Simulation summary

Within GGA-PBE, trigonal Sn₂GeSeTe₂ (P3m1, No. 156) (+1.5% shear deformation between [11̄00] and [0001]) (remark: doubtful: the gap is so narrow that the bands may be inverted) is found to have a mean electron effective mass of 0.14 m_e.
Sr2GaAl2Ge (Pmm2) (+0.75% biaxial strain in the (100) plane) was studied in GGA-PBEsol, where its density of states within about 0.2 eV of the Fermi level equals 0.357 states/eV per atom, its energy relative to the unstrained cell equals 0.718 meV/atom and its mean in-plane stress, positive in tension equals 0.737 GPa.
monoclinic ordered Mg₀.₄Zn₀.₆O (Cm, No. 8) ((001) biaxial strain, ε = -2.4%) was studied in r²SCAN, where its volume equals 11.6 Å³/atom.
Within rVV10, trigonal Co₂Au₃In₃ (P3m1, No. 156) is found to have a volume of 21.6 Å³/atom.
Within GGA-PBEsol, Pb2FeSe2Te (P3m1) is found to have a volume of 25.4 Å³/atom.
RuCoPtRh (P4mm) was studied in r²SCAN+rVV10, where its density of states within about 0.2 eV of the Fermi level equals 0.967 states/eV per atom, its mean Fermi velocity equals 3.958 10⁵ m/s, its spin polarisation near the Fermi level equals -25.31 % and its largest spin moment on one atom equals 1.901 μB.
Within GGA-PBEsol, CdZn3S4 (P3m1) (+1% biaxial strain in the (0001) plane) is found to have a lattice constant a of 3.893 Å, a lattice constant c of 12.65 Å, a density of 4.369 g/cm³, a mean distance to the nearest neighbour of 2.344 Å, a shortest distance from Cd to its first shell of neighbours of 2.470 Å and a longest distance from Cd to its first shell of neighbours of 2.507 Å.
trigonal ordered GaTe₀.₂₅Se₀.₅S₀.₂₅ (P3m1, No. 156) (ordering with P3m1 symmetry, 0% of pairs unlike) was studied in PBE+D3(BJ), where its energy relative to the P3m1 order with 25% unlike pairs equals 0.110 meV/atom.
Within GGA-PBE, VCo4Ni3Al18 (Cm) is found to have a volume of 14.3 Å³/atom.
monoclinic GaAlInB₅N₈ (Pm, No. 6) was studied in revPBE, where its hole mass (harmonic mean over directions) equals 1.008 m_e.
Within PBE+D3, hexagonal SnSSe (P6₃mc, No. 186) ((0001) biaxial strain, ε_∥ = +1.5%, ε_⊥ = 0) (remark: without LO-TO splitting) is found to have a highest zone-center phonon frequency of 303 cm-1.
Within PET-OMat-S (machine-learned potential), orthorhombic TiWO₅ (Amm2, No. 38) ((001) biaxial strain, ε = -2.4%) is found to have an energy relative to the unstrained cell of 26.32 meV/atom and a mean in-plane stress, positive in tension of -13.66 GPa.
trigonal ScCu₂AlO₄ (P3̄m1, No. 164) was studied in GGA-PBEsol, where its volume equals 11.3 Å³/atom.
tetragonal Th₂Ga (I4/mcm, No. 140) was studied in r²SCAN+SOC, where its density of states within about 0.2 eV of the Fermi level equals 0.882 states/eV per atom.
Within GGA-PBEsol, breithauptite (NiSb) (P63/mmc) is found to have a density of states within about 0.2 eV of the Fermi level of 0.523 states/eV per atom and a mean Fermi velocity of 6.562 10⁵ m/s.
trigonal ordered Ga₀.₇₅Al₀.₂₅N (P3m1, No. 156) ((0001) biaxial strain, ε = +2%) was studied in r²SCAN, where its lowest optical phonon at the zone centre (negative if imaginary) equals 113.0 cm⁻¹.
Within r²SCAN, hexagonal BeSiAs₂ (P6̄m2, No. 187) (remark: doubtful: it includes the strain energy of another functional's geometry) is found to have a formation energy of 0.52 eV/atom.
trigonal ordered ScIn₀.₅Ga₀.₅O₃ (P3̄m1, No. 164) ((0001) biaxial strain, ε_∥ = +1.6%, ε_⊥ = 0) was studied in rev-vdW-DF2, where its mean electron effective mass equals 0.29 m_e.
Within r²SCAN, monoclinic TaMo₃N₄ (P2/m, No. 10) is found to have a volume of 10.2 Å³/atom.
monoclinic ordered ZnSe₀.₅Te₀.₅ (Pm, No. 6) ((001) biaxial strain, ε = -0.75%) was studied in HSE06@PBE, where its calculated smallest direct gap equals 1.885 eV. As measured, unstrained ZnSe0.5Te0.5 (alloy, F-43m) has a band gap of 2.12 eV.
zinc-blende carborundum was studied in SCAN (remark: doubtful: it includes the strain energy of another functional's geometry), where its energy relative to the P3m1 structure equals -0.53 meV/atom.
orthorhombic VSn₂ (Fddd, No. 70) ([010] axis strained uniaxially by +0.8%) was studied in GGA-PBEsol, where its longest distance from Sn to its first shell of neighbours equals 3.511 Å and its mean transverse strain equals -0.217 %.
tetragonal ordered Ba₀.₅Sr₀.₅ZrO₃ (P4/mmm, No. 123) ((001) biaxial strain, ε = +2%) was studied in optB88-vdW, where its calculated band gap equals 3.08 eV.
Within SevenNet-l3i5 (machine-learned potential), Fe2PtCo (Pmmm) is found to have a formation energy of -0.19 eV/atom.
YBiAl2O6 (I-42m) was studied in rVV10+U, where its mean electron effective mass equals 0.31 m_e.
trigonal TaNbN (P3m1, No. 156) (constrained to the TaNbC lattice) was studied in LDA, where its density of states within about 0.2 eV of the Fermi level equals 0.407 states/eV per atom and its mean Fermi velocity equals 6.128 10⁵ m/s.
monoclinic ordered Sc₀.₂₅Ga₀.₅Al₀.₂₅N (Pm, No. 6) ([010] axis strained uniaxially by -1%) was studied in GGA-PBE, where its lattice constant a equals 5.264 Å, its lattice constant b equals 3.235 Å, its lattice constant c equals 5.693 Å, its density equals 4.580 g/cm³, its mean distance to the nearest neighbour equals 1.946 Å and its shortest distance from Al to its first shell of neighbours equals 1.889 Å.
Within HSEsol, orthorhombic Cr₄OSe₃Cl₄ (Pmm2, No. 25) (constrained to the Cr₄OS₃Cl₄ lattice) is found to have a net magnetic moment of 1.01 μB/atom.
Within r²SCAN, trigonal CuBiS₂ (P3m1, No. 156) (remark: doubtful) is found to have a mean Fermi velocity of 3.887 10⁵ m/s.
tetragonal Mg₂GaVP₄ (I4̄, No. 82) ((100) biaxial strain, ε = +2%) was studied in r²SCAN, where its lattice constant c equals 10.96 Å, its density equals 2.722 g/cm³, its mean distance to the nearest neighbour equals 2.357 Å, its shortest distance from Mg to its first shell of neighbours equals 2.568 Å, its longest distance from Mg to its first shell of neighbours equals 2.581 Å and its strain normal to the (100) plane equals -2.513 %.
Within LDA, cubic RuSi₂ (Fm3̄m, No. 225) is found to have a density of states within about 0.2 eV of the Fermi level of 0.732 states/eV per atom and a mean Fermi velocity of 5.767 10⁵ m/s.
Within GGA-PBEsol, rock-salt calcium monoselenide ([110] axis strained uniaxially by +1.5%) is found to have a volume of 25.4 Å³/atom.